First-principles data

- Pd5AuIn6 (space group P2/m), (001) surface, 14.0 Å film: HSE (remark: doubtful: it includes the strain energy of another functional's geometry) γ_surf 0.79 J m⁻²
- BaPbHf2O6 (space group Pmm2), N atom occupying an O lattice site (site 4 of 4), doped with 4.17% nitrogen: HSEsol calculated largest energy gap near the Fermi level 2.353 eV, calculated highest occupied to lowest unoccupied eigenvalue gap 1.629 eV, total spin moment per cell 1 μ_B, highest spin magnetic moment among all atomic sites 0.521 μ_B
- Y2FeAl4Ga2 (space group I4/mmm): MACE-MPA-0 (machine-learned potential) mean atomic volume 18.2 Å^3/atom
- Ga2Al4P3Sb3 (space group P-4m2): PET-MAD-S 1.6 (machine-learned potential) isotropic shear modulus μ (Hill approximation) 35.88 GPa, Young's modulus (Voigt–Reuss–Hill average) 90.34 GPa, C11 116.7 GPa, C12 24.31 GPa, C13 45.62 GPa, C33 97.61 GPa
- YTiNO2 (space group I212121), C atom occupying a N lattice site, on 1 of 8 sublattice sites: HSE (remark: doubtful: it includes the strain energy of another functional's geometry) ΔE_sub 4.36 eV
- ordered Mg0.4Cd0.6Se0.6Te0.4 (space group R3m): r²SCAN direction-averaged hole mass mh (harmonic mean) 0.353 mₑ
- MoIr2 (space group Pnma), Ag atom occupying an Ir lattice site (site 2 of 2), on 1 of 16 sublattice sites: GGA-PBEsol density of electronic states g(E) within roughly 0.4 eV on either side of the Fermi level 0.623 states/eV per atom
- TaMoS3Se (space group Pmc21), sheet, 1 layer: LDA (remark: doubtful) workfunction 6.16 eV
- Rh2AgSn2 (space group P4/mbm): MACE-MPA-0 (machine-learned potential) mean atomic volume 18.1 Å^3/atom
- BaMgZn2Ga2 (space group P-3m1): TASK density of electronic states g(E) within roughly 0.4 eV on either side of the Fermi level 0.372 states/eV per atom
- (100) SrAc2S2H4 surface (space group I4/mmm), 4.2 Å slab: GGA-PBEsol γ_surf 0.77 J m⁻²
- (10-10) Sc3MnAl3Si2 surface (space group P-62m), 17.1 Å slab: HSE (remark: not the ground state) workfunction 3.25 eV
- (11-20) KPrTe2 surface (space group R-3m), 4.6 Å slab: HSE06+SOC (remark: doubtful: this k-mesh is coarse for a metal) electron affinity (EA) 2.71 eV
- Ru2Co2PtAl5 (space group P4mm), neutral Co vacancy (14-fold site), 40-atom supercell: r2SCAN+rVV10 (remark: doubtful) total spin moment per cell 2.859 μ_B, highest spin magnetic moment among all atomic sites 0.808 μ_B
- (11-20) ordered Mg0.25Hg0.75Te surface (space group R3m), 4.6 Å slab: HSE calculated band-gap energy 2.27 eV
- Fe5CoNi4 (space group P4/mmm), (110) surface, 5.2 Å film: HSE12s workfunction 4.17 eV